Simulation summary

## h-BN (P63/mmc), C on N's site next to Mg on B's site, at the measured lattice, charge +1, spin 1/2, about Cs symmetry, nucleus: C with 2 B at 1.49 Å and 1 Mg at 2.10 Å, part of the defect, 2.69 Å from the atom with the most spin
PBEsol on HSE06 geometries results
isotropic ¹³C hyperfine coupling a: 4.82 MHz
axial ¹³C hyperfine coupling b (A∥ = a + 2b): -11.3 MHz
net spin on the atom (in its Voronoi cell): -0.048 electrons

## amorphous Ga-Zn mixed oxide with a molar Ga-to-Zn ratio of 1:1, Ga atom (bonded to 4 O; 3.72 Å from the defect) at an O vacancy holding two H (charge 0; as two H on metals; the missing O was bonded to 2 Ga and 1 Zn; nearest metals Ga at 1.8 Å, Zn at 2.0 Å, Zn at 3.0 Å, Zn at 3.1 Å and Ga at 3.2 Å)
LAK on r2SCAN geometries results
remark: such values missed their lab check; a learned potential made the glass; includes a lasting rearrangement of the glass
quadrupole coupling C_Q of ⁷¹Ga: -16.0 MHz

## elementary step NH3* + F* → NH2* + HF* on Al/Ru-terminated RuAl(110)
r2SCAN+rVV10//rev-vdW-DF2 results
remark: not checked against measurements; the slab's lower magnetic state isn't used
reaction energy (each species adsorbed separately): 1.01 eV

## the aqueous cleavage of the Si-O bond of Si(OH)2F-OSiH3 (a cluster model of SiO2) by water, 4 further explicit waters, in pure water, associative path
B3LYP-D4/C-PCM results
remark: this method missed its lab check
Gibbs energy rise at 25 °C (between the two points that set ωB97M-V's barrier): 60.6 kJ/mol

## gaseous SnH(OMe)3, name: hydridotrimethoxotin
binary-encounter-Bethe (BEB) theory on Hartree-Fock orbitals with an ωB97M-V threshold results
remark: this method missed its lab check
peak total electron-impact ionization cross section: 16.2 Å²

## Al8SbAs7 (#216), W incorporated on the Al sublattice, ordered alloy, 16e site, first shell of 3 As and 1 Sb atoms, mean neighbour distance 2.49 Å
DFT (r2SCAN) results
distance from the W atom to its nearest neighbour, As (charge +1): 2.48 Å
displacement of the W atom from the lattice site (charge +1): 0.07 Å
distance from the W atom to its nearest neighbour, As (charge 0): 2.50 Å
displacement of the W atom from the lattice site (charge 0): 0.16 Å

## HfSiO4 in non-crystalline form, reaction Hf-O + H2S → Hf-SH + H-O of one molecule with one Hf-O bond, single site chosen for a low-energy product: bond length 1.97 Å, Hf under attack with 6 O neighbors, departing O with 2 Hf neighbors and a bond angle of 107°
transition-state theory on r2SCAN+rVV10 results
remark: not checked against measurements; a learned potential made the glass; other bonds change too; may be several orders of magnitude too high; the search is unsure in glasses with a metal; includes the molecule's move from another atom, where it may react more easily; the attacked bond doesn't fully break; no tunnelling or back reaction
log10 of the rate constant in s⁻¹ (once the molecule is beside the bond, 25 °C): -1.5

## rhombohedral Bi2Se3 (R-3m), interstitial Pt
hybrid DFT (HSE06) results
distance from the Pt atom to its nearest neighbour, Se (charge +4): 2.54 Å
distance from the Pt atom to its nearest neighbour, Se (charge +2): 2.52 Å
distance from the Pt atom to its nearest neighbour, Se (charge 0): 2.38 Å

## the product complex of the gas-phase protolysis Rh(hfac)(CO)2 + HI → RhI(CO)2 + Hhfac, singlet; Hhfac: hexafluoroacetylacetone (enol), hfac: hexafluoroacetylacetonate
ωB97M-V//ωB97X-D3(BJ) results
remark: not checked against measurements
enthalpy at 298 K relative to the separated reactants: -29.8 kJ/mol

## Ge–Si bond oxidation by aqueous H2O2/HF in the Ge(SiH3)3-SiH3 cluster model of SiGe, stepwise oxidation by 1 molar preassociated etchant with 3 added explicit waters
ωB97M-V/C-PCM//B3LYP-D4 results
remark: this method missed its lab check; in ωB97M-V/SMD it lies below a neighboring minimum, so is no barrier from that side
Gibbs energy of the first transition state relative to the separated reactants (Si-O forms and 2 H transfers, 25 °C): 108.2 kJ/mol

## one Hf atom filling a single Ti vacancy 0.8 Å beneath the Si/Ti-terminated (210) facet of TiSi, axes b < c < a
rev-vdW-DF2 results
remark: this method missed its lab check on pure metals
substitution energy (Hf taken from solid Hf, Ti returned to solid Ti): 0.02 eV
segregation energy (from the like site 5.1 Å deep, negative if this site is favored): -0.08 eV

## Se-doped AlAs (F-43m, 6.8×10²⁰ cm⁻³, 3.12% of As sites substituted), neutral dopants in a periodic supercell, undoped r2SCAN lattice parameters, without SOC
LAK on r2SCAN geometries results
remark: not checked against measurements
Fermi level above the conduction band edge: 0.288 eV

## amorphous SiO2 with 2.1 OSiMe3/nm² and 2.1 OH/nm², band of the bend of OH bonded to Si (mixed with the Si-O stretch of OH bonded to Si; motion of the slab's own bonds; one mode per cell), lateral cell size 1.5 nm²
rev-vdW-DF2 results
remark: not checked against measurements; one small patch, and a learned potential made the glass
infrared intensity (per cell, field normal to the surface): 0.0 km/mol

## amorphous InGaZnO4 quenched at 3 K/ps, O atom (bonded to 1 In, 1 Ga and 1 Zn; 2.73 Å from the defect) at an O vacancy holding two H (charge +2; as one H on metal and a hydroxyl; the missing O was bonded to 2 In and 2 Zn; nearest metals In at 2.1 Å, In at 2.1 Å, Zn at 2.2 Å, Zn at 2.5 Å and Ga at 3.4 Å)
LAK on r2SCAN geometries results
remark: such values missed their lab check; a learned potential made the glass
quadrupole coupling C_Q of ¹⁷O: 4.23 MHz

## a shorted capacitor of polar (Pca21) Hf0.5Zr0.5O2 (111) between Ir(111) electrodes, 6 cation planes thick, ordered alloy, fcc Ir strained to fit the film, abrupt single-domain model, polarization counted from cubic fluorite, with 1/2 F added for each outermost cation at its top interface, polarized away from the top interface
HSE06 band edges on the r2SCAN+rVV10 line-up results
remark: this method missed its lab check
electron barrier (interface that the polarization points away from): 2.77 eV
electron barrier (interface that the polarization points toward): 2.75 eV
hole barrier (interface that the polarization points away from): 2.96 eV
hole barrier (interface that the polarization points toward): 2.99 eV

## clean bixbyite In2O3(111) surface, O atom (in HO2; bonded to O, and to 2 In of the surface) of reacted H2O2 (split into HO2 (on In) and H (on O)), adsorbate coverage of 0.56 per nm²
HSE06 ΔSCF on r2SCAN+rVV10 geometries results
remark: not checked against measurements; other products may be lower; less sure, as electrons probably drifted into a level that the hole pulls down
core-level O 1s binding-energy shift (relative to O bonded to H and O in gaseous H2O2): -3.46 eV

## molybdenum monocarbide (#187), vacancy-assisted Pd migration, Mo sublattice, paired with V_Mo, rich limits at the elemental references or the onset of spontaneous vacancy formation, other compounds not considered
RPBE on r2SCAN geometries results
remark: the same calculation in r2SCAN missed its lab check; diffusion in real samples may be far faster
activation energy of diffusion with equilibrium vacancies (Mo-rich): 7.98 eV
activation energy of diffusion with equilibrium vacancies (C-rich): 7.62 eV

## m-hafnium oxide, Ba–C complex (Ba_Hf–C_O), charge +1, spin 1/2, on the O site with 3 Hf at a mean 2.08 Å, about C1 symmetry, nucleus: Hf with 7 O at 2.03 to 2.24 Å and 1 C at 2.46 Å, 2.46 Å from the atom with the most spin
PBEsol on HSE06 geometries results
remark: this charge is never the stable one; the isotropic part lacks core polarization
isotropic ¹⁷⁷Hf hyperfine coupling a: -7.32 MHz
axial ¹⁷⁷Hf hyperfine coupling b (A∥ = a + 2b): 2.43 MHz

## adsorbate-free Nb(110) surface, ordered monolayer of the amine C4H11N (R-NH2 → RNH2*, R = butyl)
optB88-vdW on rev-vdW-DF2 geometries results
remark: this kind of calculation missed its lab check
packing density with the lowest energy per molecule (out of 3.72, 4.34 and 5.21): 3.72 molecules/nm²

## wurtzite AlN (P63mc), Co on Al's site, charge +1, 5 unpaired electrons
DFT (r2SCAN) results
on-site force constant of Co (softest direction): 18.2 eV/Å²
on-site force constant of Co (intermediate direction): 20.9 eV/Å²
on-site force constant of Co (stiffest direction): 20.9 eV/Å²

## protolytic elimination of H2 from SiHI2N(CH3)2 + HI to form SiI3N(CH3)2 in the gas phase
ωB97X-D3(BJ) results
reaction entropy at 298 K and 1 bar: -36.9 J/(mol K)
zero-point contribution to the reaction enthalpy: -7.8 kJ/mol

## amorphous In-Ga-Zn oxide (In:Ga:Zn = 1:2:1), O atom (bonded to 2 In and 2 Ga; 2.84 Å from the defect) at an O vacancy holding one H (charge +1; as H on metal; the missing O was bonded to 1 In and 2 Ga; nearest metals Ga at 1.9 Å, In at 2.1 Å, Ga at 2.4 Å, Zn at 2.8 Å and In at 3.6 Å)
LAK on r2SCAN geometries results
remark: such values missed their lab check; a learned potential made the glass
quadrupole coupling C_Q of ¹⁷O: -2.18 MHz

## near-interface V_Si in the ZrO2/SiO2/Si(001) gate stack, site coordinated to 4 Si in the Si layer, 1.7 Å below its upper (001) interface with SiO2 (interface 1)
HISS results
remark: one site in one model; includes a wider rearrangement of the stack; the same calculation in HSE06 missed its lab check
transition level above valence band of Si (0/-1): 0.84 eV

## MgO (Fm-3m), N on O's site next to N on O's site, charge +1, spin 1/2, about D2h symmetry, nucleus: N with 1 N at 1.47 Å and 4 Mg at 1.97 to 2.25 Å, part of the defect and with the most spin, mean of 2 alike
hybrid DFT (HSE06) results
remark: this charge is never the stable one
principal ¹⁴N hyperfine value (smallest in size): -8.84 MHz
principal ¹⁴N hyperfine value (middle in size): -9.44 MHz
principal ¹⁴N hyperfine value (largest in size): 57.8 MHz
core-polarization part of the isotropic ¹⁴N hyperfine coupling: -21.8 MHz

## zirconium carbide (#225), vacancy-assisted Mn migration, on the Zr sublattice, in a pair with one Zr vacancy
optB86b-vdW on r2SCAN geometries results
remark: the same calculation in r2SCAN missed its lab check; a lower path may be missing
activation energy of diffusion at a fixed vacancy concentration: 3.37 eV

## P-4m2 InAlP2 with 3.4×10²⁰ Be atoms/cm³ occupying 3.12% of the In positions, chemically ordered alloy, periodic neutral impurities, r2SCAN lattice of the undoped host, spin-orbit coupling neglected
LAK on r2SCAN geometries results
remark: not checked against measurements
Fermi level below the valence band edge: 0.136 eV
Fermi level below the conduction band edge: 2.459 eV

## rutile SnO2 (P42/mnm), Zn on Sn's site, charge -1, spin 1/2, about Cs symmetry, nucleus: Sn with 6 O at 2.06 to 2.07 Å, 3.72 Å from the atom with the most spin
PBEsol on HSE06 geometries results
remark: the isotropic part lacks core polarization
isotropic ¹¹⁹Sn hyperfine coupling a: 18.4 MHz
axial ¹¹⁹Sn hyperfine coupling b (A∥ = a + 2b): -0.28 MHz

## otherwise clean Si0.25Ge0.75(001)-2×1, band of the bend of SiH bonded to two Ge and Si (the lower in wavenumber of 2 such; one mode per cell) at the reacting site before the step H* + H* → H2(g) (at neighbouring atoms of two dimers in one row (Si-H and Si-H)), 2.5 nm² cell
DFT (PBEsol) results
harmonic wavenumber: 534 cm-1

## fluorine interstitial near the heterointerface of an amorphous Al2O3 film on amorphous InGaZnO4, distance to interface 1 = 0.2 Å, in a-Al2O3, CN(Al) = 2 at q = +1, CN(Al) = 3 at q = -1
TASK results
remark: one site in one model; includes a wider rearrangement of the stack; involves a charge at which the stack's own anions bond to each other; the defect moves or rebonds away from this site; the same calculation in HSE06 missed its lab check
effective correlation energy U (charge 0): 0.06 eV

## tetragonal strontium titanate (#140), Mn incorporated on the Ti sublattice, net magnetization 4 μB (q = -1), 5 μB (q = -2)
hybrid DFT (HSE06) results
remark: depends on the cell's size; may include a distortion of the host itself
mass-weighted displacement ΔQ between the charge states (-1/-2): 2.74 amu^½ Å
largest displacement of an atom between the charge states (-1/-2): 0.21 Å

## antipolar orthorhombic (Pbca) ZrO2 with Ho on 18.8% of the cation sites and compensating vacancies on 4.69% of the O sites, stress-free, one quasi-random Zr26Ho6O61 cell
HSE06 on r2SCAN+rVV10 geometries results
remark: not checked against measurements; the polar phase is strongly distorted; a more distorted form of the stress-free polar phase is lower; the antipolar phase is strongly distorted; a more distorted form of the stress-free antipolar phase is lower
energy relative to the polar Pca21 phase: -8.0 meV per formula unit

## zirconium nitride (#225), vacancy-assisted Ge migration, on the N sublattice, in a pair with one N vacancy
DFT (r2SCAN) results
Bader charge of Ge (at the transition state): -1.54 e
magnetic moment of Ge (at the transition state): 0 μB
relaxation volume (at the transition state): 18.9 Å³
shortest Ge-Zr distance (at the transition state): 2.28 Å
shortest Ge-N distance (at the transition state): 2.95 Å